DFT results

r2SCAN-D4//ωB97X-D3(BJ) predicts that P⁻ formation from gaseous P(SiH3) by electron attachment with loss of neutral SiH3 (remark: not checked against measurements) has a thermochemical threshold at 0 K of 1.85 eV.
r2SCAN meta-GGA gives 3C-SiC (space group F-43m) with 0.926% of the C atoms replaced by B (4.5×10²⁰ cm⁻³) (regularly spaced neutral dopants, constrained to the pristine r2SCAN cell, no SO coupling) (remark: not checked against measurements; its carriers are neither clearly free nor bound; the valence band edge is ill-defined) a doping-induced shift of the lowest level of the split valence band edge (minority spin) of -0.130 eV, a lowest E_v sublevel spectral weight (minority spin) of 48 %, a ΔE_VBM (doped − undoped, 2nd-lowest sublevel, minority spin) of 0.216 eV and a minority-spin spectral weight of the second-lowest VBM sublevel of 50 %.
B3LYP-D4/C-PCM with 12 explicit outer waters gives [NbO(OH)4(H2O)]⁻ in aqueous solution (octahedral structure, 2S + 1 = 1) a Nb–oxo bond length (avg.) of 1.773 angstrom, an average Nb–O distance to the hydroxo ligands of 2.014 angstrom, a Nb–water bond distance (avg.) of 2.442 angstrom, a ⟨n_HB⟩ donated to outer-shell waters of 5.5 and an average number of H-bonds accepted from outer-shell waters of 8.
optB88-vdW//r2SCAN+rVV10 predicts that the reaction [C2H5O]* + Hf(MeCp)2Me(OMe) → Me* + [C2H5O]Hf(MeCp)2(OMe) (Hf(MeCp)2Me(OMe) = methoxo(methyl)bis(methylcyclopentadienyl)hafnium) at a full inhibitor layer of ethanol (bound by EtOH → C2H5O* + ½ H2; 5.7 per nm²) on bare ruthenium(0001) (A = 1.57 nm² per cell) (remark: not checked against measurements; an unconfirmed saddle) has an apparent activation energy relative to the separated reactants of 1.38 eV and an energy barrier with respect to the adsorbed state of 2.21 eV.
r2SCAN+rVV10 predicts that SiH3(NiPr2) on hydroxylated α-cristobalite SiO2(101) with 4.9 Q3 silanols per nm² (coverage 0.61 × 10¹⁴ cm⁻², molecular state) has a slab deformation energy of 0.14 eV, an E_def(adsorbate) of 0.09 eV, a ΔE_int of the deformed adsorbate and slab of -1.03 eV and a change in nonlocal dispersion energy on adsorption of -0.38 eV.
B2GP-PLYP-D3(BJ)//ωB97X-D3(BJ) gives the gas-phase dissociation Ir(EtCp)(cod) → Ir(cod) + EtCp (cod: 1,5-cyclooctadiene) (remark: not checked against measurements) a bond dissociation energy D_0 of 5.30 eV.
r2SCAN + Boltzmann transport with a constant relaxation time predicts that ScPt2Si [Cmcm] (r2SCAN structure, axes a < c < b) (remark: this method missed its lab check on Hall coefficients for a constant mean free path; a component's sign depends on the scattering that is assumed; so anisotropic that a polycrystal's value can lie far from the mean) has a weak-field ordinary Hall coefficient at 295 K with the magnetic field along the a axis of -2.93 ×10⁻¹⁰ m³/C, a low-field Hall coefficient R_0 for H ∥ b at T = 295 K of 2.27 ×10⁻¹⁰ m³/C, a low-field ordinary R_H (295 K, H ∥ c) of 2.40 ×10⁻¹⁰ m³/C and a direction-averaged ordinary low-field Hall coefficient R_H at 295 K (negative for electrons) of 0.579 ×10⁻¹⁰ m³/C.
ωB97X-D3(BJ) gives gaseous NbF4⁺ (singlet, cation of: niobium tetrafluoride) a stockholder (Hirshfeld) charge on Nb of 1.46 e and a Hirshfeld partial charge on each fluorine atom of -0.12 e.
rev-vdW-DF2 predicts that Mo((CH3)3CN)2(N(CH3)2)N adsorbed on Mo/N-terminated β-Mo2N(001) (remark: this method missed its lab check; the program warned about an electronic state) has a ΔE_form (ref. Mo(s), CH4(g), NH3(g), H2(g)) of 3.85 eV.
r2SCAN meta-GGA gives a regular Hf-O bond near the interface of orthorhombic Hf0.5Zr0.5O2(100) on amorphous SiO2 (0.2 Å into the orthorhombic Hf0.5Zr0.5O2 from interface 1, total charge 0, reaction: among the atoms of Hf-O + H2O, a step that breaks Hf-O, O-Si and O-H and forms O-H) (remark: one path at one site in one model; a more direct path may be much lower; only H's modes are counted; not checked against measurements) a change in forward barrier height due to zero-point energy, for hydrogen of -0.144 eV, a zero-point correction to the forward migration or reaction barrier for ²H of -0.102 eV, a change in reverse barrier height due to zero-point energy, H case of -0.139 eV, a zero-point shift of the backward barrier, ²H of -0.098 eV, a zero-point energy contribution to ΔE of reaction, with hydrogen of -0.005 eV and a ΔE_ZPE (reaction, D) of -0.004 eV.
rev-vdW-DF2 predicts that layer of I adatoms on the (0001) surface of Ti5Si3 with mixed Si-Ti termination (in-plane cell area 1.44 nm²) has a work function at a coverage of 2.1 per nm² of 4.44 eV, a layer-averaged Bader charge of the adsorbates at a surface density of 2.1 nm⁻² of -0.58 e, a work function at a coverage of 4.2 per nm² of 5.11 eV, a layer-averaged Bader charge of the adsorbates at a surface density of 4.2 nm⁻² of -0.47 e, a work function at a coverage of 6.3 per nm² of 5.58 eV and a layer-averaged Bader charge of the adsorbates at a surface density of 6.3 nm⁻² of -0.38 e.
HSE06 ΔSCF on r2SCAN+rVV10 geometries predicts that a Si atom (bonded to 2 N and 2 C) of intact adsorbed SiMe2(NMe2)2 on amorphous HfO2 with 6.7 OH per nm² (coverage 0.84 per nm²) (remark: not checked against measurements; one small patch, and a learned potential made the glass) has a Si 2p3/2 BE shift vs. Si bonded to 2 N and 2 C in Me2Si(NMe2)2(g) of -0.35 eV.